First-principles data

| Crystal | Space group | Case | observed | Theory | Computed band gap [eV] |
|---|---|---|---|---|---|
| sphalerite-type CdSe (110) surface | - | slab thickness = 8.7 Å | bulk CdSe (sphalerite, F-43m): band gap 1.7 eV (300 K, direct) | GGA-PBE | 1.35 |
| monoclinic TiWZr2Se8 | C2/m | sheet, 2-layer-thick film | - | LDA | 0.00 |
| rhombohedral Al4AgCo (11-20) surface | R-3m | slab thickness = 4.1 Å | - | GGA-PBE | 0.00 |
| NiCuAl2 | P4/mmm | (110) surface, 4.1 Å film | - | GGA-PBEsol | 0.00 |